Calculated properties

Formula & Space group & System & Theory & Remark & Result \\
\hline
CuPt-ordered GaInSb$_2$ & - & - & PBE & doubtful: it includes the strain energy of another functional's geometry & ΔH$_f$ -0.11 eV/atom \\
Si2Te3S & C2 & - & PBE & - & ΔH$_f$ -0.17 eV/atom \\
AlN$_2$Sc & P3m1 & (11$\bar{2}$0) surface plane, film 5.0 angstroms in thickness & LDA & - & theoretical band gap 1.73 eV \\
CoNi$_2$Si$_6$ & P$\bar{3}$m1 & point defect Cu$_{\mathrm{Co}}$, 1 out of 4 & PET-OMat-S (machine-learned potential) & - & ΔE$_{sub}$ 2.03 eV \\
chalcopyrite AgGaS2 & I-42d & (110) surface, 4.1 Å film & HSE06+D3(BJ)-ATM & - & CBM depth below vacuum 3.49 eV \\
indium monoarsenide & - & (110)-cut slab, ≈13 Å thick, As → Sb substitution at the outermost As sites & PBE & - & mean nearest-neighbour (NN) spacing 2.681 Å; thickness t measured between outermost atomic centres 11.97 Å; first-neighbor distance from a substitutional site to the film's host atoms 2.796 Å \\
YSc2N3 & Immm & - & PBE & - & ΔH$_f$ -1.80 eV/atom \\
SiSn & I-4m2 & Ga substituting for Sn (next to 2 Si and 2 Sn), 16.7% Ga & PBEsol & - & cell length a 4.093 Å; unit-cell edge length c 18.37 Å; mean dopant-site bond length (CN = 4) 2.512 Å; volumetric strain based on volume per atom -3.793 % \\
Mo3WSeSTe6 & Pm, monoclinic & - & rev-vdW-DF2 & doubtful & direction-averaged hole mass m$_h$ (harmonic mean) 1.739 mₑ \\
SnGeSSe & R3m & (11-20) surface, 4.0 Å film & r²SCAN+rVV10 & - & theoretical band gap 1.32 eV \\
Sc2O3 & P-3m1 & (10-11) surface, 10.3 Å film & HSE06 & - & ionization potential (IP) 3.10 eV \\
thorium hexaboride & Pm$\bar{3}$m & point defect Vac$_{\mathrm{B}}^{0}$, simulation box of 28 atoms & r²SCAN & - & electronic density of states near the Fermi level (within about 0.4 eV) 0.170 states/eV per atom \\
S$_4$TaW & Cm & 2D sheet, 1-layer slab & LDA & doubtful: it includes the strain energy of another functional's geometry & ΔH$_f$ -1.07 eV/atom \\
InGaNSb & R3m & neutral In-on-Ga antisite, 28-atom cell & PBE+D3 & - & electronic density of states near the Fermi level (within about 0.4 eV) 0.241 states/eV per atom \\
rock-salt RbH & Fm-3m & (110) surface, 12.6 Å film & r²SCAN+rVV10 & - & ionization potential (IP) 3.32 eV \\
Mg$_3$Pb$_2$Se$_6$Sn & C2/m & (010) surface plane, film 6.2 angstroms in thickness & r²SCAN & - & surface energy σ 0.61 J m⁻² \\
Co$_2$NiSi$_4$Ti$_2$ & P3m1 & - & SevenNet-l3i5 (machine-learned potential) & - & shear modulus (VRH average) 32.65 GPa; isotropic Young's modulus in the Voigt–Reuss–Hill (VRH) scheme 91.11 GPa; C11 199.2 GPa; C12 141.8 GPa; C13 124.3 GPa; C33 153.1 GPa \\
nickel diarsenide & Fm$\bar{3}$m & (111) surface plane, film 10.2 angstroms in thickness & PET-OMat-S (machine-learned potential) & - & surface energy σ 0.50 J m⁻² \\
cuprostibite (dicopper antimonide) & - & point defect Vac$_{\mathrm{Cu}}^{0}$ (9-fold site), simulation box of 24 atoms & PBE & - & electronic density of states near the Fermi level (within about 0.4 eV) 0.328 states/eV per atom \\
Al$_2$AsP & R3m & (11$\bar{2}$0) surface plane, film 7.9 angstroms in thickness & MACE-MPA-0 (machine-learned potential) & - & surface energy σ 0.70 J m⁻² \\
TaWMo & Fmm2 & (100) surface, 7.9 Å film & r²SCAN & doubtful: it includes the strain energy of another functional's geometry & surface energy σ 3.73 J m⁻² \\
C$_3$Hf$_2$V & C2/m & - & PET-OMat-S (machine-learned potential) & - & shear modulus (VRH average) 169.4 GPa; isotropic Young's modulus in the Voigt–Reuss–Hill (VRH) scheme 412.7 GPa \\
zinc-blende tantalum(IV) carbide & - & (110) surface plane, film 3.4 angstroms in thickness & r²SCAN & - & theoretical band gap 0.00 eV \\
YInGa4Al2N8 & Cm & - & BLYP & - & effective mass of electrons 0.19 mₑ \\